Calculated properties

compound  symmetry  system  theory  remark  result  measured
zinc-blende Sn₀.₅Ge₀.₅  -  -  SCAN  -  electronic density of states near the Fermi level (within about 0.4 eV) 0.061 states/eV per atom  -
ordered Hf₀.₂Zr₀.₄Ti₀.₄N  R3m  -  DFT (PBEsol)  -  electronic density of states near the Fermi level (within about 0.4 eV) 0.357 states/eV per atom  -
SiTe2  -  neutral Si vacancy in a sheet, 36-atom cell  DFT (PBE)  doubtful  electronic density of states near the Fermi level (within about 0.4 eV) 0.529 states/eV per atom  -
rock-salt TiN  Fm-3m  -  r2SCAN meta-GGA  -  electronic density of states near the Fermi level (within about 0.4 eV) 0.409 states/eV per atom  -
Ta₂Nb₂CN₃  P3m1  -  vdW-DF  -  electronic density of states near the Fermi level (within about 0.4 eV) 0.327 states/eV per atom  -
AgAu₂  Immm  -  PBE+D3(BJ)  -  electronic density of states near the Fermi level (within about 0.4 eV) 0.264 states/eV per atom  -
MoGeSi  I4mm  -  vdW-DF-C09  -  electronic density of states near the Fermi level (within about 0.4 eV) 0.174 states/eV per atom  -
ordered W₀.₅Mo₀.₅N  P6₃/mmc  antimony dopant on a tungsten site, 12.5% Sb doping  DFT (PBE)  -  electronic density of states near the Fermi level (within about 0.4 eV) 0.403 states/eV per atom  -
TaCr₂  P6₃/mmc  -  DFT (PBEsol)  -  electronic density of states near the Fermi level (within about 0.4 eV) 0.949 states/eV per atom  -
TaAl12  Im-3  -  r2SCAN meta-GGA  doubtful  electronic density of states near the Fermi level (within about 0.4 eV) 0.446 states/eV per atom  -
TaNbN  P31m  boron dopant on a nitrogen site (site 2 of 2), 1-in-9 replacement  DFT (PBEsol)  -  electronic density of states near the Fermi level (within about 0.4 eV) 0.356 states/eV per atom  -
Heusler TiFe₂Sn  -  -  DFT-LDA  -  electronic density of states near the Fermi level (within about 0.4 eV) 0.401 states/eV per atom  -
La₄BiSb  I4mm  neutral bismuth vacancy, 30 atoms/cell  DFT (PBE)  -  electronic density of states near the Fermi level (within about 0.4 eV) 1.352 states/eV per atom  -
Li₂ZnVO₄  P6̄m2  -  LDA+U  -  electronic density of states near the Fermi level (within about 0.4 eV) 0.091 states/eV per atom  -
Zr5C3Si2  C2/m  Al substituting for Si, 1 in 6  r2SCAN meta-GGA  -  electronic density of states near the Fermi level (within about 0.4 eV) 0.287 states/eV per atom  -
C15 YIr₂  Fd3̄m  zirconium dopant on an yttrium site, 25% Zr doping  optB86b-vdW  doubtful: the average over energy may be far from the value at the Fermi level itself, and can even change the other way  electronic density of states near the Fermi level (within about 0.4 eV) 0.756 states/eV per atom  -
ordered W₀.₂₅Mo₀.₇₅N  P3̄m1  neutral tungsten vacancy, 32 atoms/cell  DFT (PBEsol)  doubtful: the average over energy may be far from the value at the Fermi level itself, and can even change the other way  electronic density of states near the Fermi level (within about 0.4 eV) 0.393 states/eV per atom  -
A15 Nb₃Ga  Pm3̄n  aluminum dopant on a gallium site, 12.5% Al doping  DFT-LDA  -  electronic density of states near the Fermi level (within about 0.4 eV) 1.279 states/eV per atom  -
Nb₂V₂CN₃  Imm2  neutral niobium on the vanadium site, 32 atoms/cell  r2SCAN meta-GGA  doubtful  electronic density of states near the Fermi level (within about 0.4 eV) 0.408 states/eV per atom  -
Ti₃AlC  R3̄m  -  DFT (PBEsol)  -  electronic density of states near the Fermi level (within about 0.4 eV) 0.643 states/eV per atom  -
tungsten monophosphide  P6̄m2  -  vdW-DF-C09  -  electronic density of states near the Fermi level (within about 0.4 eV) 0.373 states/eV per atom  -
Ti₄CN₃  Cmmm  neutral carbon vacancy, 32 atoms/cell  DFT (PBE)  -  electronic density of states near the Fermi level (within about 0.4 eV) 0.390 states/eV per atom  -
BaHfAl4  R3m  neutral Al-on-Hf antisite, under +1% of biaxial strain in the (111) plane, 24-atom cell  DFT (PBEsol)  -  electronic density of states near the Fermi level (within about 0.4 eV) 0.546 states/eV per atom  -
ordered Si₂.₅Ge₀.₅C₂  Cm  neutral hydrogen at an interstitial site, 30 atoms/cell  PBE+D3(BJ)  -  electronic density of states near the Fermi level (within about 0.4 eV) 0.053 states/eV per atom  -
fcc elemental silver  -  -  DFT (PBEsol)  -  electronic density of states near the Fermi level (within about 0.4 eV) 0.296 states/eV per atom; directionally averaged bare plasma frequency 9.058 eV; orientationally averaged ρλ figure of merit 8.703 10⁻¹⁶ Ω m²  plasma energy 9 eV
RuCoAl4  I4/mmm  -  DFT (PBE)  -  electronic density of states near the Fermi level (within about 0.4 eV) 0.419 states/eV per atom; highest zone-center phonon frequency of the computed cell 446.6 1/cm  -
ZrN  P63/mmc  -  rSCAN  -  electronic density of states near the Fermi level (within about 0.4 eV) 0.256 states/eV per atom  -
TiNb₃C₂N₂  P3m1  hafnium dopant on a niobium site (site 5 of 6), 5.56% Hf doping  r2SCAN meta-GGA  -  electronic density of states near the Fermi level (within about 0.4 eV) 0.488 states/eV per atom  -
Ti2TaNbO8  C222  -  DFT (PBEsol)  doubtful  electronic density of states near the Fermi level (within about 0.4 eV) 0.522 states/eV per atom; electron spin polarization in an energy window around EF 59.78 %  -
ordered InP₀.₂₅As₀.₅Sb₀.₂₅  Cmmm  neutral phosphorus interstitial, 32 atoms/cell  DFT (PBE)  -  electronic density of states near the Fermi level (within about 0.4 eV) 0.395 states/eV per atom  -
SrNb₃O₆  R3m  -  r2SCAN meta-GGA  -  electronic density of states near the Fermi level (within about 0.4 eV) 0.409 states/eV per atom  -
ordered In₀.₁₂₅Ga₀.₃₇₅Al₀.₅  Pm  -  DFT-LDA  -  electronic density of states near the Fermi level (within about 0.4 eV) 0.382 states/eV per atom  -